## lanthanum oxyorthosilicate (space group P2₁/c, #14), H on the O site (site 4 of 5), substituted fraction x = 1/40
DFT-HSE06 results
lattice parameter a: 9.325 Å
unit cell dimension b: 7.564 Å
c: 7.008 Å
mean dopant–nearest-neighbour distance: 1.526 Å
relative change in mean atomic volume: -0.559 %

## Sr2Ru2O7 (space group I41/amd), Se substituting for O (next to 4 Sr), 1 in 28
DFT-PBEsol results
remark: doubtful
lattice parameter a: 7.399 Å
c: 10.35 Å
⟨d⟩ from the doped site to its 4 NNs: 2.223 Å
relative change in mean atomic volume: 2.171 %